DFT results

r2SCAN+rVV10 predicts that a shorted MIM capacitor with a wurtzite Al0.67Sc0.33N(0001) dielectric and Ir(111) electrodes (8 cation planes thick, ordered alloy with zigzag chains of the rarer cation, fcc Ir strained to fit the film, abrupt single-domain model, polarized from bottom to top, with one N vacancy in the outermost layer at the bottom interface, one per 55 Å², neutral cell) (remark: not checked against measurements) has a vacancy–Sc NN distance in the optimized structure of 2.34 angstrom, a vacancy–N NN distance in the optimized structure of 2.82 angstrom, a vacancy–Ir NN distance in the optimized structure of 1.71 angstrom and a vacancy–Al NN distance in the optimized structure of 1.76 angstrom.
HSE06 ΔSCF on r2SCAN geometries gives a scandium atom occupying an indium lattice site (Sc(In)) in zincblende indium phosphide (charge 0, atom: In with 4 P at 2.56 Å, 4.2 Å from the defect) (remark: such values missed their lab check, which had only other elements; one k-point can split like atoms by about 0.3 eV) a binding-energy shift of the In 3d photoemission peak from its position in the defect-free material of 0.01 eV.
DFT (r2SCAN) predicts that Pd diffusing along the (10-12)[1-210] STGB of hcp Ru (remark: this method missed its lab check) has an E_seg relative to the most stable bulk Ru site (negative = bound) of -0.33 eV.
r2SCAN+rVV10 predicts that a Mo atom (bonded to 6 F, and to O of the surface) of intact adsorbed MoF6 on clean m-HfO2(001) (adsorbed at a surface density of 0.95 × 10¹⁴ per cm²) (remark: the surface is metastable, as it has a lower form; partly dissociated, with a bond stretched by over 18%; at best metastable, as a reacted form is lower; a bond of the surface opens) has a shortest Mo–F bond of 1.81 angstrom, a Mo-F bond length (max) of 2.21 angstrom, a Mo–O bond length to the surface of 1.79 angstrom and a height above the topmost non-hydrogen atom of the adsorbate-free surface of 1.5 angstrom.
DFT (r2SCAN) gives an ordered alloy with Li on 1 of 16 Cu sites in Cu (copper) (Fm-3m, cubic) (Cu15Li (neutral, Im-3m), loaded in tension along [110] with the transverse and shear stresses relaxed) a true stress at 8.8% elongation of 4.80 GPa and a true stress at 10% elongation of 4.27 GPa.
ωB97M-V/SMD//B3LYP-D4 predicts that the cleavage of the Si–O bond in the Ga silicate model cluster SiF3-OGa(OH)2(H2O) by aqueous HF (microsolvated by 3 extra waters, 1 mol/L etchant, associative route) (remark: this method missed its lab check; includes the metal's uptake of water; the metal may hold too few waters; forms with a further bridge, which can be much lower, were left out) has a ΔG(separated reactants → reactant complex) at 25 °C of -9.2 kJ/mol, an activation free energy from the separated reactants to the first transition state (Si–F bond formation) at 25 °C of 4.6 kJ/mol, a ΔG of the first intermediate (adduct) vs. separated reactants at 25 °C of -25.4 kJ/mol, a relative Gibbs energy of TS2 (hydrogen transfer, 25 °C, separated reactants as zero) of -14.6 kJ/mol, a free energy of intermediate 2 (an adduct) with respect to the isolated reactants at 25 °C of -19.1 kJ/mol and a Gibbs free energy of TS3 (Si-O bond formation) relative to the separated reactants at 25 °C of -0.6 kJ/mol.
hybrid DFT (HSE06) gives a sodium atom occupying a tantalum lattice site (Na(Ta)) in B-tantalum pentoxide (C2/c, monoclinic) (remark: this charge state isn't settled) a displacement of Na from the lattice site in charge state 0 of 0.35 angstrom.
HSE06 on r2SCAN geometries predicts that a Zn atom (bonded to 4 O; 3.81 Å from the defect) at an O vacancy holding one H (charge -1; as H on metal; the missing O was bonded to 1 In and 2 Zn; nearest metals Zn at 1.2 Å, In at 1.8 Å, Zn at 2.0 Å, Zn at 3.2 Å and Zn at 3.3 Å) in amorphous multicomponent oxide with In, Ga and Zn cations in a mole ratio of 2:1:3 (remark: such values missed their lab check; a learned potential made the glass; it may ionize in a larger cell; metals trap two of the electrons, and in HSE06 such forms are almost never as stable as charge +1) has a ⁶⁷Zn quadrupolar coupling constant C_Q of 24.6 MHz.
hybrid DFT (HSE06) predicts that the complex formed by an aluminum atom occupying a titanium lattice site and hydrogen in an interstitial position (Al(Ti)–H(i)) in rutile titanium dioxide (charge -1, spin 1/2, about C1 symmetry, nucleus: O with 3 Ti at 1.87 to 2.03 Å, 2.03 Å from the atom with the most spin, the lower in isotropic coupling's size of 2 such) (remark: the sign means little, as η is near 1) has an e²qQ/h for ¹⁷O of 1.37 MHz and a quadrupole asymmetry parameter of 0.91.
r2SCAN+rVV10 predicts that an unsupported (111) nanosheet comprising 8 cationic layers of orthorhombic Pbcn-Hf0.5Zr0.5O2 (indexing cell: 4.9 × 5.7 × 5.2 Å, cation order: alternating Hf/Zr planes, adsorbates: none) (remark: not checked against measurements; it may have no barrier to the lower form; only metastable; the k-mesh can miss a band edge) has an electron affinity E_ea of the termination with the higher vacuum energy, using the bulk conduction band edge of 2.69 eV and an electron affinity from the bulk CBM at the surface with the lower vacuum level of 2.44 eV.
hybrid DFT (HSE06) predicts that Al on Sb's site in stibnite Sb2S3 (Pnma) (on the 4c site with 5 S neighbours at a mean 2.70 Å) has a d_NN(Al–S) at q = 0 of 2.24 angstrom, a displacement of Al from the lattice site in charge state 0 of 0.65 angstrom, a d_NN(Al–S) at q = -2 of 2.33 angstrom and a displacement of Al from the lattice site in charge state -2 of 0.31 angstrom.
DD-RSH-CAM gives an iodine atom occupying a sulfur lattice site (I(S)) in B1 lead sulfide a d_NN(I–Pb) at q = +1 of 3.21 angstrom and a displacement of I from the lattice site in charge state +1 of 0.01 angstrom.
r2SCAN+rVV10 gives Cl-covered Au(111) at a coverage of 1.1 Cl atoms/nm², starting from the clean surface (0.87 nm² supercell) a mean QTAIM charge of added chlorine bonded to 3 neighbouring Au in an fcc hollow of -0.43 e and a mean Cl–Au bond distance for Cl adsorbed in an fcc hollow and coordinated to 3 Au of 2.633 angstrom.
DFT (r2SCAN) predicts that a Hf atom (bonded to 6 O at 2.06 to 2.25 Å and 1 H at 2.15 Å; bonded to the added H; 2.7 Å into the monoclinic HfO2(010) from the electrode's outer plane) at interstitial H (1.3 Å outside the electrode's outer plane) in a stack of monoclinic-phase HfO2(010) capacitor with W(110) electrodes and 5.6 excess O atoms per nm² (remark: one small model of the interface) has a ground-state Bader charge of Hf of 2.56 e and a change in the atom's electron count on creating its core hole, for bands within about 1 eV of the Fermi level of 0.49.
harmonic transition-state theory on rev-vdW-DF2 predicts that the reaction Mo(N(CH3)2)4* → Mo(N(CH3)2)3* + N(CH3)2* on Si-terminated tetragonal MoSi2(112) precovered with 1.2 N(CH3)2 per nm² (supercell area of 1.65 nm²) (remark: this method missed its lab check on clean surfaces' barriers; the saddle has no imaginary mode on a rigid slab; the barrier may be too low, as DFT didn't follow the whole path) has a base-10 logarithm of the forward reaction rate constant in s⁻¹ at 200 °C of 12.7, a base-10 logarithm of the forward reaction rate constant in s⁻¹ at 300 °C of 12.7, a base-10 logarithm of the forward reaction rate constant in s⁻¹ at 400 °C of 12.7, a common logarithm of the rate constant of the back reaction in s⁻¹ per site, at 300 °C and unit coverages of -9.7 and a log10 of the reactive uptake coefficient at 300 °C, excluding site blocking by the layer of 0.0.
RPBE//r2SCAN+rVV10 predicts that the reaction OH* + EtSH → SEt* + H2O (surface group's replacement) on hydroxylated wurtzite ZnO(0001) surface with a bridging OH density of 5.6 nm⁻² (1.08 nm² supercell) (remark: not checked against measurements; a higher saddle may lie on the way; the polar slab has an unscreened field; the product isn't quite the equation's; the saddle covers only a later part of the step; the saddle covers only part of the step) has an E_b,rev referenced to the adsorbed products of 0.02 eV.